## (11-20)-oriented rhombohedral GaZr2C surface (R3m, #160), 9.9 Å thick film
HISS results
density of states N(E) averaged over approximately EF ± 0.2 eV: 0.478 states/eV per atom

## Rb2CuAuI6 (I4/mmm)
r2SCAN meta-GGA results
atomic volume: 40.1 A^3/atom

## rhombohedral Hf2MgC (R-3m, #166)
r2SCAN meta-GGA results
density of states N(E) averaged over approximately EF ± 0.2 eV: 0.433 states/eV per atom
mean Fermi speed: 3.949 10⁵ m/s

## Cs2Cd2AsBi (P4mm), neutral As vacancy, 24-atom cell
r2SCAN meta-GGA results
density of states N(E) averaged over approximately EF ± 0.4 eV: 0.158 states/eV per atom

## TiNb4C4 (I4/m), Si substituting for C, 1 in 16
r²SCAN+D3(BJ)-ATM results
density of states N(E) averaged over approximately EF ± 0.4 eV: 0.411 states/eV per atom

## rhombohedral RuLiO3 (R-3c, #167), Mg_Li, 1/8 substitution
r²SCAN+SOC results
remark: doubtful: a missing or small moment may come from starting with too little spin, or none
density of states N(E) averaged over approximately EF ± 0.4 eV: 0.602 states/eV per atom

## tetragonal Au4Ti3Zr (P4mm, #99), V_Zr^×, vs. pure elements, 32 atoms/cell
SevenNet-0 (machine-learned potential) results
formation energy E_f: 1.70 eV

## tetragonal Ni5ZrSi (P4/mmm, #123), Fe_Ni (12-fold site), 1/20 substitution
DFT (PBEsol) results
density of states N(E) averaged over approximately EF ± 0.4 eV: 0.371 states/eV per atom

## orthorhombic Al2InY5 (Fmmm, #69), Al_Y^× (4-fold site), vs. pure elements, 32 atoms/cell
HSE06 hybrid DFT results
remark: doubtful: it includes the strain energy of another functional's geometry
formation energy E_f: 0.10 eV

## (10-10)-oriented hexagonal RhSr6Sb2 surface (P-62m, #189), 22.5 Å thick film
r2SCAN meta-GGA results
average nearest-neighbor distance ⟨dNN⟩: 3.272 angstrom
film thickness measured between the outermost atomic centers: 21.59 angstrom
separation of the closest pair of atoms: 3.097 angstrom

## chalcopyrite BeSiAs2
HSE06 hybrid DFT results
elastic stiffness constant C44: 78.16 GPa
νH: 0.198
longitudinal sound speed in the polycrystalline material: 6.444 km/s
transverse acoustic velocity vT in polycrystalline form: 3.957 km/s
elastic Debye temperature θD: 488.5 K

## (010)-oriented orthorhombic Ni3CoFe2 surface (Cmmm, #65), 10.4 Å thick film
r2SCAN meta-GGA results
remark: doubtful
spin polarization P close to the Fermi level: -55.86 %

## Mg4ZrAg5 (P4/mmm), (110) surface, 4.5 Å film
r²SCAN+SOC results
remark: doubtful: it includes the strain energy of another functional's geometry
E_surf: 1.04 J m⁻²

## (311)-oriented Cu3Au-type InPt3 surface, 4.8 Å thick film
HSE06 hybrid DFT results
density of states N(E) averaged over approximately EF ± 0.2 eV: 0.616 states/eV per atom

## orthorhombic In3N2P (Imm2, #44)
r2SCAN meta-GGA results
unit-cell parameter a: 3.737 angstrom
b-axis lattice constant: 11.27 angstrom
c-axis lattice parameter: 5.262 angstrom
crystallographic density Dx: 6.046 g cm⁻³
average nearest-neighbor distance ⟨dNN⟩: 2.228 angstrom
separation of the closest pair of atoms: 2.172 angstrom

## (010)-oriented orthorhombic VMgO3 surface (Cmcm, #63), 15.2 Å thick film
HSE12s results
IP: 7.62 eV

## Y3Se2 (R-3m), neutral Y vacancy (6-fold site), 35-atom cell, Y-rich
MACE-MPA-0 (machine-learned potential) results
formation energy E_f: 1.20 eV

## (001)-oriented orthorhombic ZnO surface (Pnma, #62), 13.0 Å thick film
HSEsol results
IP: 6.25 eV
measured: ZnO (P63mc): ionisation energy 7.92 eV

## orthorhombic CuAgLa2 (Pmn21, #31), Pt_Ag, 1/8 substitution
DFT (PBEsol) results
density of states N(E) averaged over approximately EF ± 0.4 eV: 0.936 states/eV per atom

## NiCu3 (Pm-3m)
r2SCAN meta-GGA results
unit-cell parameter a: 3.548 angstrom
crystallographic density Dx: 9.269 g cm⁻³
average nearest-neighbor distance ⟨dNN⟩: 2.509 angstrom
mean separation ⟨d⟩ between nickel and its 12 closest neighbors: 2.509 angstrom

## tetragonal AuPtTi (P4/nmm, #129)
r2SCAN meta-GGA results
theoretical band gap: 0.00 eV

## Ca3MoO6 (R-3), Ta substituting for Mo (site 2 of 2), 1 in 4
r2SCAN meta-GGA results
unit-cell parameter a: 9.385 angstrom
c-axis lattice parameter: 10.96 angstrom
average distance from the dopant site to its 6 nearest neighbors: 1.996 angstrom
per-atom volume change ΔV/V0: 0.984 %

## (100)-oriented tetragonal TiAg2MgSe4 surface (I-4, #82), 14.8 Å thick film
optB86b-vdW results
remark: doubtful: it includes the strain energy of another functional's geometry
E_surf: 0.46 J m⁻²

## (110)-oriented monoclinic AgAsO3 surface (C2/m, #12), 12.2 Å thick film
DFT (PBEsol) results
E_vac − E_CBM: 5.53 eV

## WRh7 (Fm-3m), neutral W-on-Rh antisite (next to 12 Rh), 32-atom cell
r²SCAN+rVV10 results
density of states N(E) averaged over approximately EF ± 0.4 eV: 0.974 states/eV per atom

## orthorhombic Ta2Nb5TiC6 (Amm2, #38)
MS0 results
remark: doubtful: it includes the strain energy of another functional's geometry
ΔE_mix vs. Cmcm Ti3TaC3 and Cmcm Nb3TaC3: -5.426 meV/atom

## BaSrSbI (R3m)
r2SCAN meta-GGA results
CBM effective mass: 0.41 m_0

## CdI2-type NiO2, Be_Ni, 1/9 substitution
rVV10 results
total spin moment ms of the cell: 2 μ_B
highest spin moment of any atom: 0.215 μ_B

## MgTiTa (P4/nmm)
r2SCAN meta-GGA results
density of states N(E) averaged over approximately EF ± 0.4 eV: 0.895 states/eV per atom

## WO2Cl2 (Cc), sheet, 2 layers
HSE06 hybrid DFT results
E_vac − E_CBM: 5.68 eV

## orthorhombic Pd6Y2PS7 (I222, #23), mid pair
OFR2 results
density of states N(E) averaged over approximately EF ± 0.4 eV: 0.249 states/eV per atom

## CuSnBiSe3 (P21/m)
r2SCAN meta-GGA results
atomic volume: 26.2 A^3/atom